DFT results

When ordered Al₀.₅Ga₀.₅SbO₄ (space group P2, no. 3) ((001) in-plane biaxial strain of +1%) is calculated with r²SCAN (remark: without LO-TO splitting), the highest zone-center phonon frequency is 780 cm⁻¹.